Calculated properties

Q: What does PBEsol on HSE06 geometries give for F incorporated on the C sublattice paired with P incorporated on the Si sublattice in 4H-CSi (P63mc, #186) (4H polytype, charge +1, spin 1/2, on the hexagonal site of Si and the quasi-cubic site of C, about C1 symmetry, nucleus: C with 1 P at 1.87 Å and 3 Si at 1.88 to 1.91 Å, 4.88 Å from the atom with the most spin)?
A: The ¹³C Fermi contact term a is 34.8 MHz, the ¹³C anisotropic hyperfine parameter b (A∥ = a + 2b) is 2.46 MHz and the ∫(ρ↑ − ρ↓) dV over the atom's Voronoi cell is 0.032 electrons.